Relaxed structures from a DFT study of a neutral As atom on N's site in clean AlN(11-20)

They can include metastable forms, forms that only their symmetry keeps from distorting, and reference structures, such as a clean host or a free molecule. Many lattices were held, and may come from another functional. Learned potentials proposed many of the starting structures, and made any amorphous part.

A slab (64 Al, 1 As, 16 H and 63 N atoms), relaxed in r2SCAN+rVV10 with the first 32 atoms held:
144
Lattice="10.7519 0 0 0 9.9456 0 0 0 25" pbc="T T F"
H 1.041 1.994 6
H 6.417 1.994 6
H 4.335 4.48 6
H 9.71 4.48 6
H 1.041 6.966 6
H 6.417 6.966 6
H 4.335 9.453 6
H 9.71 9.453 6
H 4.064 2.213 6.469
H 9.44 2.213 6.469
H 1.312 4.699 6.469
H 6.688 4.699 6.469
H 4.064 7.186 6.469
H 9.44 7.186 6.469
H 1.312 9.672 6.469
H 6.688 9.672 6.469
Al 3.584 0 7.3
Al 8.96 0 7.3
N 3.584 1.898 7.3
N 8.96 1.898 7.3
Al 1.792 2.486 7.3
Al 7.168 2.486 7.3
N 1.792 4.385 7.3
N 7.168 4.385 7.3
Al 3.584 4.973 7.3
Al 8.96 4.973 7.3
N 3.584 6.871 7.3
N 8.96 6.871 7.3
Al 1.792 7.459 7.3
Al 7.168 7.459 7.3
N 1.792 9.357 7.3
N 7.168 9.357 7.3
Al 0.872 0.027 8.84
Al 6.247 0.027 8.839
Al 4.504 2.513 8.842
Al 9.88 2.513 8.841
Al 0.872 4.999 8.841
Al 6.247 4.998 8.843
Al 4.504 7.485 8.84
Al 9.881 7.485 8.839
N 0.911 1.915 8.864
N 6.286 1.915 8.864
N 4.465 4.401 8.867
N 9.841 4.401 8.864
N 0.911 6.886 8.863
N 6.286 6.886 8.862
N 4.466 9.373 8.863
N 9.842 9.373 8.862
Al 3.577 0.022 10.403
Al 8.953 0.022 10.401
N 3.591 1.919 10.391
N 8.966 1.918 10.386
Al 1.8 2.508 10.405
Al 7.175 2.508 10.405
N 1.786 4.404 10.388
N 7.16 4.404 10.393
Al 3.577 4.993 10.411
Al 8.951 4.994 10.404
N 3.59 6.889 10.387
N 8.966 6.89 10.384
Al 1.8 7.481 10.402
Al 7.175 7.48 10.401
N 1.787 9.377 10.385
N 7.162 9.377 10.383
Al 0.894 0.021 11.94
Al 6.269 0.021 11.937
Al 4.484 2.507 11.95
Al 9.859 2.507 11.943
Al 0.892 4.993 11.942
N 0.899 6.89 11.947
N 6.274 6.889 11.946
Al 4.483 7.478 11.941
Al 9.86 7.48 11.938
N 4.477 9.377 11.949
N 9.855 9.377 11.946
N 0.9 1.918 11.951
N 6.275 1.919 11.952
N 4.475 4.404 11.966
N 9.85 4.404 11.953
Al 6.267 4.993 11.953
Al 3.583 0.024 13.5
Al 8.958 0.019 13.496
N 3.588 1.922 13.506
N 8.959 1.915 13.491
Al 1.794 2.506 13.505
Al 7.169 2.507 13.506
N 1.789 4.402 13.494
N 7.156 4.404 13.514
Al 3.581 4.987 13.521
Al 8.948 4.992 13.503
N 3.587 6.884 13.493
N 8.959 6.888 13.486
Al 1.796 7.477 13.498
Al 7.169 7.476 13.494
N 1.795 9.375 13.489
N 7.168 9.374 13.483
Al 0.892 0.018 15.029
Al 6.271 0.024 15.022
Al 9.859 2.5 15.035
Al 0.872 4.99 15.028
N 0.902 6.889 15.042
N 6.279 6.883 15.04
Al 4.491 7.482 15.026
Al 9.862 7.476 15.026
N 4.477 9.378 15.044
N 9.851 9.377 15.043
N 0.905 1.916 15.052
N 6.282 1.922 15.054
Al 4.487 2.494 15.063
N 4.466 4.398 15.105
N 9.832 4.399 15.051
Al 6.264 4.988 15.072
Al 8.953 0.009 16.634
N 3.587 1.885 16.618
N 8.958 1.906 16.603
Al 1.804 2.485 16.65
N 1.766 4.381 16.582
Al 3.521 5.01 16.641
N 3.58 6.892 16.583
N 8.963 6.861 16.587
Al 1.794 7.468 16.637
Al 7.192 7.47 16.607
N 1.788 9.359 16.597
N 7.184 9.352 16.562
Al 3.572 9.927 16.636
Al 7.168 2.476 16.662
N 7.145 4.382 16.66
Al 8.95 4.968 16.653
Al 6.142 0.034 17.949
Al 0.731 0.097 17.961
Al 10.014 2.59 17.967
Al 0.76 5.071 17.989
Al 4.625 7.533 17.988
Al 10.009 7.557 17.951
N 6.286 1.801 18.122
N 0.891 1.863 18.131
Al 4.591 2.38 18.103
N 9.862 4.36 18.143
Al 6.238 5.121 18.109
N 0.892 6.846 18.121
N 6.307 6.906 18.111
N 4.477 9.319 18.132
N 9.847 9.324 18.123
As 4.138 4.49 19.053

A slab (64 Al, 1 As, 16 H and 63 N atoms), relaxed in r2SCAN+rVV10 with the first 32 atoms held:
144
Lattice="10.7519 0 0 0 9.9456 0 0 0 25" pbc="T T F"
H 1.041 1.994 6
H 6.417 1.994 6
H 4.335 4.48 6
H 9.71 4.48 6
H 1.041 6.966 6
H 6.417 6.966 6
H 4.335 9.453 6
H 9.71 9.453 6
H 4.064 2.213 6.469
H 9.44 2.213 6.469
H 1.312 4.699 6.469
H 6.688 4.699 6.469
H 4.064 7.186 6.469
H 9.44 7.186 6.469
H 1.312 9.672 6.469
H 6.688 9.672 6.469
Al 3.584 0 7.3
Al 8.96 0 7.3
N 3.584 1.898 7.3
N 8.96 1.898 7.3
Al 1.792 2.486 7.3
Al 7.168 2.486 7.3
N 1.792 4.385 7.3
N 7.168 4.385 7.3
Al 3.584 4.973 7.3
Al 8.96 4.973 7.3
N 3.584 6.871 7.3
N 8.96 6.871 7.3
Al 1.792 7.459 7.3
Al 7.168 7.459 7.3
N 1.792 9.357 7.3
N 7.168 9.357 7.3
Al 0.871 0.027 8.839
Al 6.249 0.026 8.842
Al 4.506 2.512 8.84
Al 9.879 2.512 8.845
Al 0.87 4.999 8.837
Al 6.249 4.998 8.84
Al 4.505 7.486 8.838
Al 9.879 7.485 8.843
N 0.909 1.914 8.863
N 6.289 1.914 8.867
N 4.467 4.4 8.86
N 9.84 4.401 8.867
N 0.908 6.887 8.861
N 6.287 6.887 8.865
N 4.467 9.373 8.862
N 9.84 9.374 8.866
Al 3.578 0.021 10.402
Al 8.953 0.02 10.409
N 3.591 1.917 10.386
N 8.969 1.917 10.396
Al 1.799 2.507 10.402
Al 7.178 2.505 10.411
N 1.785 4.404 10.38
N 7.164 4.401 10.383
Al 3.576 4.993 10.397
Al 8.953 4.992 10.41
N 3.59 6.89 10.382
N 8.965 6.89 10.392
Al 1.798 7.481 10.399
Al 7.176 7.48 10.406
N 1.787 9.377 10.383
N 7.162 9.376 10.389
Al 0.89 0.021 11.935
Al 6.272 0.022 11.948
N 0.898 1.917 11.948
Al 4.489 2.504 11.94
N 4.483 4.402 11.939
Al 0.885 4.992 11.931
Al 6.274 4.985 11.934
N 0.894 6.889 11.942
Al 4.487 7.479 11.935
N 4.482 9.375 11.948
N 6.283 1.919 11.965
Al 9.859 2.507 11.958
N 9.845 4.404 11.963
N 6.279 6.884 11.956
Al 9.856 7.476 11.952
N 9.85 9.376 11.959
Al 3.581 0.022 13.494
Al 8.958 0.021 13.515
N 3.594 1.915 13.49
N 8.968 1.921 13.52
Al 1.8 2.503 13.498
Al 7.172 2.489 13.539
N 1.795 4.397 13.462
N 7.161 4.398 13.501
Al 3.57 4.988 13.476
Al 8.961 4.981 13.534
N 3.583 6.886 13.478
N 8.963 6.878 13.513
Al 1.792 7.482 13.486
Al 7.181 7.482 13.503
N 1.79 9.376 13.48
N 7.176 9.363 13.489
Al 0.883 0.025 15.018
Al 4.52 2.493 15.029
N 4.452 4.395 15.02
Al 0.933 4.984 15.012
Al 6.19 5.064 14.96
N 0.904 6.884 15.033
Al 4.469 7.489 15.02
Al 9.868 7.487 15.044
Al 6.263 9.884 15.044
N 6.292 1.823 15.063
N 0.916 1.919 15.05
Al 9.864 2.486 15.081
N 9.898 4.4 15.07
N 6.272 6.944 15.063
N 4.452 9.373 15.053
N 9.846 9.368 15.058
Al 3.541 0.064 16.615
N 3.624 1.95 16.595
Al 1.838 2.502 16.632
N 1.836 4.386 16.551
Al 3.596 4.953 16.633
N 3.579 6.846 16.558
Al 1.814 7.47 16.595
N 1.785 9.362 16.555
N 9.029 1.801 16.669
Al 7.174 2.065 16.747
Al 9.267 5.071 16.728
N 9.021 6.94 16.674
Al 7.155 7.398 16.734
N 7.158 9.337 16.663
Al 8.996 9.854 16.706
As 7.141 4.352 16.977
Al 0.803 0.102 17.97
Al 4.664 2.602 18.011
Al 10.095 2.581 17.994
Al 0.966 5.061 18.031
Al 4.435 7.649 17.96
Al 10.126 7.564 18.03
N 0.981 1.862 18.137
N 1.015 6.849 18.141
Al 6.009 9.862 18.075
N 10.092 4.356 18.208
N 9.934 9.317 18.208
N 4.276 9.382 18.162
N 6.191 1.673 18.258
N 4.258 4.367 18.306
N 6.105 7.079 18.306
Al 5.775 5.323 18.477

A slab (64 Al, 1 As, 16 H and 63 N atoms), relaxed in r2SCAN+rVV10 with the first 32 atoms held:
144
Lattice="10.7519 0 0 0 9.9456 0 0 0 25" pbc="T T F"
H 1.041 1.994 6
H 6.417 1.994 6
H 4.335 4.48 6
H 9.71 4.48 6
H 1.041 6.966 6
H 6.417 6.966 6
H 4.335 9.453 6
H 9.71 9.453 6
H 4.064 2.213 6.469
H 9.44 2.213 6.469
H 1.312 4.699 6.469
H 6.688 4.699 6.469
H 4.064 7.186 6.469
H 9.44 7.186 6.469
H 1.312 9.672 6.469
H 6.688 9.672 6.469
Al 3.584 0 7.3
Al 8.96 0 7.3
N 3.584 1.898 7.3
N 8.96 1.898 7.3
Al 1.792 2.486 7.3
Al 7.168 2.486 7.3
N 1.792 4.385 7.3
N 7.168 4.385 7.3
Al 3.584 4.973 7.3
Al 8.96 4.973 7.3
N 3.584 6.871 7.3
N 8.96 6.871 7.3
Al 1.792 7.459 7.3
Al 7.168 7.459 7.3
N 1.792 9.357 7.3
N 7.168 9.357 7.3
Al 0.874 0.025 8.846
Al 6.251 0.025 8.844
Al 4.507 2.507 8.842
Al 9.879 2.51 8.845
N 4.472 4.394 8.842
Al 0.867 4.999 8.836
Al 6.25 4.997 8.841
Al 4.507 7.489 8.837
Al 9.88 7.486 8.843
N 0.911 1.913 8.867
N 6.29 1.913 8.869
N 9.838 4.4 8.863
N 0.911 6.888 8.867
N 6.288 6.887 8.866
N 4.467 9.375 8.864
N 9.842 9.374 8.867
Al 3.581 0.024 10.407
Al 8.954 0.02 10.41
N 3.594 1.916 10.391
N 8.967 1.915 10.395
Al 1.802 2.503 10.41
Al 7.175 2.509 10.413
N 1.786 4.404 10.378
N 7.156 4.403 10.39
Al 3.578 4.989 10.358
Al 8.943 4.992 10.402
N 3.594 6.886 10.382
N 8.967 6.89 10.393
Al 1.803 7.481 10.409
Al 7.176 7.476 10.409
N 1.79 9.376 10.398
N 7.163 9.375 10.392
N 4.467 4.398 11.895
N 9.851 4.393 11.932
Al 0.862 4.989 11.918
Al 4.501 7.491 11.928
Al 9.865 7.483 11.947
N 4.495 9.369 11.942
Al 0.894 0.023 11.956
Al 6.28 0.027 11.951
N 0.906 1.915 11.962
N 6.281 1.926 11.97
Al 4.477 2.488 11.968
Al 9.865 2.499 11.952
Al 6.274 4.977 11.964
N 0.899 6.887 11.956
N 6.284 6.877 11.965
N 9.856 9.377 11.958
Al 3.45 5.093 13.296
Al 8.978 0.02 13.522
N 3.57 1.803 13.48
N 8.987 1.915 13.517
Al 1.811 2.491 13.524
Al 7.182 2.486 13.535
N 1.723 4.399 13.471
N 7.251 4.395 13.486
Al 9.03 4.981 13.506
N 8.995 6.881 13.512
N 3.562 6.965 13.472
Al 1.76 7.489 13.528
Al 7.207 7.489 13.492
N 1.758 9.367 13.524
N 7.194 9.364 13.483
Al 3.569 9.866 13.503
Al 0.896 0.026 15.082
N 6.342 1.791 15.07
N 0.933 1.931 15.099
Al 4.489 2.101 15.087
Al 9.883 2.506 15.068
N 9.874 4.407 15.101
Al 0.931 4.976 15.104
Al 6.553 5.097 15.062
N 0.927 6.879 15.106
N 6.357 6.972 15.08
Al 4.482 7.387 15.1
Al 9.875 7.466 15.073
N 4.466 9.349 15.107
N 9.852 9.371 15.086
Al 6.313 9.853 15.066
As 4.425 4.387 15.187
N 8.981 1.899 16.629
Al 7.195 2.479 16.645
N 8.984 6.864 16.649
Al 8.957 0.01 16.68
N 3.562 1.793 16.724
Al 1.811 2.476 16.728
N 7.237 4.375 16.658
Al 8.987 4.966 16.722
Al 1.762 7.479 16.727
Al 7.211 7.47 16.713
N 7.188 9.349 16.673
N 1.759 9.354 16.67
N 1.713 4.384 16.777
N 3.551 6.952 16.776
Al 3.559 9.865 16.76
Al 3.406 5.096 17.102
Al 0.713 0.108 18.03
Al 6.139 0.148 18.005
Al 4.629 2.593 18.019
Al 9.993 2.58 18.026
Al 6.097 5.03 17.985
Al 9.99 7.577 18.03
N 6.287 1.915 18.142
Al 0.644 5.078 18.105
Al 4.694 7.595 18.079
N 0.875 1.867 18.206
N 0.862 6.844 18.224
N 6.289 6.798 18.158
N 4.529 9.35 18.249
N 9.83 9.34 18.191
N 9.788 4.339 18.26
N 4.464 4.343 18.402

A slab (64 Al, 1 As, 16 H and 63 N atoms), relaxed in r2SCAN+rVV10 with the first 32 atoms held:
144
Lattice="10.7519 0 0 0 9.9456 0 0 0 25" pbc="T T F"
H 1.041 1.994 6
H 6.417 1.994 6
H 4.335 4.48 6
H 9.71 4.48 6
H 1.041 6.966 6
H 6.417 6.966 6
H 4.335 9.453 6
H 9.71 9.453 6
H 4.064 2.213 6.469
H 9.44 2.213 6.469
H 1.312 4.699 6.469
H 6.688 4.699 6.469
H 4.064 7.186 6.469
H 9.44 7.186 6.469
H 1.312 9.672 6.469
H 6.688 9.672 6.469
Al 3.584 0 7.3
Al 8.96 0 7.3
N 3.584 1.898 7.3
N 8.96 1.898 7.3
Al 1.792 2.486 7.3
Al 7.168 2.486 7.3
N 1.792 4.385 7.3
N 7.168 4.385 7.3
Al 3.584 4.973 7.3
Al 8.96 4.973 7.3
N 3.584 6.871 7.3
N 8.96 6.871 7.3
Al 1.792 7.459 7.3
Al 7.168 7.459 7.3
N 1.792 9.357 7.3
N 7.168 9.357 7.3
Al 0.872 0.026 8.845
Al 6.251 0.029 8.842
Al 4.506 2.507 8.846
Al 0.861 4.997 8.838
Al 6.243 4.999 8.8
Al 4.504 7.489 8.845
Al 9.88 7.482 8.847
N 0.91 1.913 8.869
N 6.289 1.912 8.866
Al 9.877 2.515 8.851
N 4.464 4.4 8.857
N 9.835 4.401 8.868
N 0.911 6.888 8.868
N 6.286 6.886 8.861
N 4.466 9.375 8.871
N 9.841 9.374 8.868
N 7.15 4.399 10.324
Al 3.575 0.025 10.414
Al 8.963 0.029 10.416
N 3.594 1.915 10.397
N 8.972 1.929 10.414
Al 1.802 2.499 10.414
Al 7.166 2.491 10.428
N 1.781 4.394 10.367
Al 3.541 4.99 10.376
Al 8.957 4.978 10.43
N 3.587 6.887 10.389
N 8.975 6.879 10.405
Al 1.801 7.485 10.409
Al 7.193 7.495 10.387
N 1.785 9.379 10.395
N 7.18 9.369 10.374
Al 6.128 5.102 11.722
N 6.257 1.798 11.934
N 4.408 4.401 11.922
Al 0.965 4.985 11.946
N 6.25 6.971 11.925
Al 9.895 7.49 11.941
N 9.876 9.367 11.947
Al 6.253 9.866 11.937
Al 0.91 0.023 11.966
N 0.925 1.917 11.979
Al 4.498 2.491 11.963
Al 9.873 2.492 11.985
N 9.944 4.4 11.95
N 0.932 6.885 11.972
Al 4.445 7.493 11.964
N 4.44 9.369 11.977
Al 3.58 0.027 13.543
N 9.031 1.796 13.533
N 3.61 1.927 13.538
Al 1.811 2.505 13.543
N 1.814 4.405 13.538
Al 9.269 5.096 13.549
N 3.6 6.876 13.539
N 9.043 6.966 13.537
Al 1.804 7.471 13.544
N 1.789 9.373 13.532
N 7.17 9.352 13.539
Al 9.011 9.863 13.543
Al 7.175 2.087 13.55
As 7.161 4.358 13.561
Al 3.615 4.976 13.554
Al 7.174 7.396 13.553
Al 0.909 0.02 15.091
N 0.931 1.916 15.104
Al 4.502 2.488 15.107
Al 9.875 2.489 15.073
N 9.943 4.4 15.146
Al 0.97 4.981 15.126
N 0.939 6.885 15.115
Al 4.442 7.49 15.106
Al 9.897 7.487 15.123
N 4.429 9.367 15.108
N 9.871 9.366 15.136
Al 6.249 9.852 15.132
N 6.261 1.789 15.164
N 4.396 4.4 15.191
N 6.251 6.977 15.183
Al 6.117 5.107 15.386
Al 3.569 0.01 16.716
Al 8.954 0.013 16.712
N 3.59 1.901 16.683
N 8.961 1.911 16.651
Al 1.809 2.484 16.716
Al 7.17 2.476 16.716
N 1.79 4.377 16.719
Al 8.944 4.961 16.711
N 3.582 6.867 16.696
N 8.964 6.861 16.669
Al 1.808 7.467 16.724
N 7.184 9.349 16.711
N 1.793 9.36 16.671
N 7.147 4.384 16.801
Al 3.544 4.972 16.792
Al 7.194 7.474 16.772
Al 0.734 0.1 18.029
Al 6.116 0.113 18.047
Al 10.012 2.592 18.023
Al 0.716 5.077 18.049
Al 4.642 7.567 18.043
Al 10.011 7.562 18.035
Al 4.637 2.586 18.053
N 0.89 1.866 18.197
N 6.276 1.876 18.228
N 9.84 4.356 18.219
Al 6.121 5.06 18.184
N 0.892 6.845 18.207
N 4.483 9.334 18.198
N 9.851 9.33 18.204
N 4.469 4.354 18.274
N 6.27 6.839 18.252

A slab (64 Al, 1 As, 16 H and 63 N atoms), relaxed in r2SCAN+rVV10 with the first 32 atoms held:
144
Lattice="10.7519 0 0 0 9.9456 0 0 0 25" pbc="T T F"
H 1.041 1.994 6
H 6.417 1.994 6
H 4.335 4.48 6
H 9.71 4.48 6
H 1.041 6.966 6
H 6.417 6.966 6
H 4.335 9.453 6
H 9.71 9.453 6
H 4.064 2.213 6.469
H 9.44 2.213 6.469
H 1.312 4.699 6.469
H 6.688 4.699 6.469
H 4.064 7.186 6.469
H 9.44 7.186 6.469
H 1.312 9.672 6.469
H 6.688 9.672 6.469
Al 3.584 0 7.3
Al 8.96 0 7.3
N 3.584 1.898 7.3
N 8.96 1.898 7.3
Al 1.792 2.486 7.3
Al 7.168 2.486 7.3
N 1.792 4.385 7.3
N 7.168 4.385 7.3
Al 3.584 4.973 7.3
Al 8.96 4.973 7.3
N 3.584 6.871 7.3
N 8.96 6.871 7.3
Al 1.792 7.459 7.3
Al 7.168 7.459 7.3
N 1.792 9.357 7.3
N 7.168 9.357 7.3
Al 0.872 0.029 8.848
Al 9.884 2.504 8.849
N 4.462 4.392 8.823
N 9.842 4.39 8.847
Al 0.841 4.996 8.817
Al 4.524 7.5 8.825
Al 9.883 7.491 8.843
Al 6.26 0.035 8.85
N 0.916 1.912 8.871
N 6.296 1.926 8.885
Al 4.496 2.491 8.865
Al 6.262 4.982 8.867
N 0.909 6.885 8.866
N 6.299 6.876 8.879
N 4.485 9.367 8.851
N 9.841 9.377 8.87
Al 3.441 5.101 10.204
Al 8.972 0.025 10.426
N 3.574 1.799 10.371
N 8.993 1.918 10.415
Al 1.815 2.491 10.422
Al 7.19 2.492 10.444
N 1.72 4.4 10.361
N 7.256 4.4 10.388
Al 9.028 4.987 10.408
N 9.001 6.887 10.408
N 3.567 6.97 10.363
Al 1.763 7.494 10.426
Al 7.213 7.493 10.399
N 1.75 9.37 10.413
N 7.187 9.369 10.382
Al 3.563 9.868 10.399
Al 0.893 0.029 11.986
N 6.347 1.797 11.989
N 0.924 1.929 11.996
Al 4.491 2.089 11.99
Al 9.877 2.508 11.984
As 4.477 4.359 12.032
N 9.878 4.408 11.997
Al 0.927 4.98 11.996
Al 6.582 5.101 11.987
N 0.916 6.881 11.998
N 6.36 6.972 11.992
Al 4.49 7.398 11.995
Al 9.871 7.474 11.986
N 4.481 9.356 11.998
N 9.853 9.376 11.99
Al 6.324 9.864 11.983
N 8.987 1.916 13.546
Al 7.183 2.492 13.54
Al 8.976 0.023 13.558
N 3.566 1.796 13.607
Al 1.809 2.49 13.575
N 1.72 4.4 13.63
N 7.259 4.4 13.586
Al 9.03 4.985 13.59
N 8.995 6.885 13.557
N 3.559 6.972 13.625
Al 1.756 7.492 13.575
Al 7.206 7.49 13.59
N 1.754 9.368 13.553
N 7.191 9.367 13.578
Al 3.567 9.865 13.601
Al 3.435 5.105 13.856
Al 0.891 0.022 15.112
Al 6.275 0.028 15.103
N 0.911 1.917 15.134
N 6.283 1.931 15.103
Al 4.473 2.49 15.109
Al 9.865 2.496 15.106
Al 6.265 4.976 15.1
N 0.903 6.887 15.145
N 6.287 6.878 15.117
Al 9.865 7.482 15.115
N 9.849 9.379 15.122
N 4.453 4.402 15.249
N 9.841 4.393 15.165
Al 0.852 4.986 15.17
Al 4.502 7.493 15.158
N 4.488 9.371 15.161
Al 3.574 0.012 16.744
Al 8.943 0.007 16.713
N 3.586 1.905 16.702
N 8.957 1.9 16.67
Al 1.803 2.49 16.737
Al 7.179 2.496 16.707
N 1.783 4.39 16.729
N 7.155 4.388 16.686
Al 8.93 4.976 16.738
N 3.584 6.872 16.722
N 8.958 6.873 16.678
Al 1.803 7.465 16.742
Al 7.179 7.46 16.718
N 1.794 9.361 16.684
N 7.167 9.357 16.672
Al 3.565 4.975 16.833
Al 0.729 0.105 18.04
Al 6.121 0.106 18.036
Al 10.002 2.589 18.04
Al 10.003 7.568 18.042
Al 4.647 2.59 18.062
Al 0.713 5.079 18.079
Al 6.114 5.073 18.059
Al 4.646 7.573 18.071
N 0.884 1.871 18.217
N 6.284 1.872 18.199
N 9.831 4.356 18.233
N 0.883 6.848 18.227
N 6.278 6.845 18.213
N 4.485 9.34 18.233
N 9.845 9.335 18.206
N 4.486 4.353 18.304
